First-principles data

- an O vacancy holding one H in amorphous InGaZnO4 (cooled at 3 K/ps), charge -1, with H bonded to Zn at 1.82 Å, In at 1.93 Å, and 2.53 Å from the nearest O: r2SCAN (remark: a learned potential made the glass; this method's wavenumbers just missed their lab check) highest hydrogen mode frequency, harmonic 1211 1/cm, H Bader charge -0.48 e
- Cu2O (Pn-3m), C on O's site: HSE06 (remark: spin-orbit coupling matters here, and is left out; a charge may not be stable) transition level ε(+/0) measured from the VBM 0.03 eV, transition level ε(+/0) measured down from the CBM 2.01 eV
- silicon carbide (F-43m, cubic), under [110] uniaxial tensile stress: r2SCAN d(Si–C) of the most stretched bond at tensile strain ε = 12.5% 2.007 Å, d(Si–C) of the most stretched bond at tensile strain ε = 15% 2.034 Å, d(Si–C) of the most stretched bond at tensile strain ε = 17.5% 2.062 Å, d(Si–C) of the most stretched bond at tensile strain ε = 20% 2.091 Å, d(Si–C) of the most stretched bond at tensile strain ε = 22.5% 2.119 Å, d(Si–C) of the most stretched bond at tensile strain ε = 25% 2.146 Å
- a-In–Ga–Zn–O with cation ratio In:Ga:Zn = 4:1:1, O atom (bonded to 2 In and 2 Zn at 2.04 to 2.26 Å), pristine, quenched model 3: r2SCAN (remark: such values missed their lab check; a learned potential made the glass) nuclear quadrupole coupling constant C_Q of ¹⁷O -2.29 MHz, electric-field-gradient (EFG) asymmetry η 0.69